DFT results

monoclinic zirconium dioxide, F_i–H_i complex, charge +1, spin 1/2, about C1 symmetry, nucleus: Zr with 7 O at 2.06 to 2.33 Å and 1 F at 2.25 Å, 2.23 Å from the atom with the most spin / DD-PBE0 on HSE06 geometries / quadrupole coupling eQVzz/h of ⁹¹Zr: 27.5 MHz / net spin on the atom (in its Voronoi cell): -0.003 electrons
HfZrO4 (HZO) in Pc, Cu_Hf center, polar orthorhombic phase, Hf and Zr in alternate (001) planes, charge -2, spin 1/2, about C1 symmetry, nucleus: Zr with 7 O at 2.02 to 2.37 Å, 3.62 Å from the atom with the most spin / DD-PBE0 on HSE06 geometries (remark: not checked against measurements) / quadrupole coupling eQVzz/h of ⁹¹Zr: 26.4 MHz